DFT results

gas-phase reaction AlF2I → AlFI + F | RPBE//PBE0-D3(BJ) (remark: not checked against measurements) | reaction enthalpy at 298 K: 597.2 kJ/mol